- Hf2Ti3MoN6 (Cm): PBEsol average nearest-neighbor distance at the 6-coordinate Mo site 2.209 Å
- CsCl-type ZrPd: PBEsol (remark: doubtful: the cell is unstable against strain in DFT) elastic tensor component C11 143.8 GPa, elastic tensor component C12 159.3 GPa, elastic tensor component C44 37.38 GPa
- LiYAgP2 (Pmmm), +2% uniaxial strain along [010], other dimensions held: vdW-DF-cx DOS within ~0.2 eV of EF 0.440 states/eV per atom, strain-induced change in total energy 3.267 meV atom⁻¹, uniaxial stress σ (positive in tension) 3.034 GPa
- Cu4SnSiO8 (P2/m): MACE-MPA-0 (machine-learned potential) enthalpy of formation -1.22 eV/atom
- MgHg2Zn2O5 (C2/m): PBE a 10.30 Å, cell parameter along the b axis 4.546 Å, lattice parameter c 7.126 Å, density 8.666 g/cm^3, mean distance to the closest neighbouring atom 2.158 Å, β angle of the conventional unit cell 133.1 °
- Zr2CSi (Pmm2): LDA (remark: doubtful) DOS within ~0.2 eV of EF 0.351 states/eV per atom
- Ba3Ti2PbO9 (Amm2): mBJ average electron effective mass 0.53 m0
- Hg4ZnS2Se3 (Imm2): PET-OMat-S+D3(BJ) (machine-learned potential) (remark: without LO-TO splitting) highest phonon wavenumber at q = 0 (without LO–TO splitting) 293 cm^-1